Calculated properties

Calculations on the barium tin lead oxide Ba2SnPbO6 (space group Fm-3m) with MACE-MPA-0 (machine-learned potential) (remark: doubtful: the cell and its end members may not have kept one structure) yield a formation energy referenced to the Pm-3m phases of BaSnO3 and BaPbO3 of 3.872 meV per atom.